Simulation summary

According to r²SCAN+rVV10, a surface Ni atom (bonded to 8 Al and 6 Ni; 2.1 Å below the surface's top heavy atom; one of 8 alike) of clean NiAl(110) has a shortest bond length Ni-Al of 2.45 Å, a longest bond length Ni-Al of 2.56 Å, a shortest bond length Ni-Ni of 2.79 Å and a longest bond length Ni-Ni of 2.86 Å.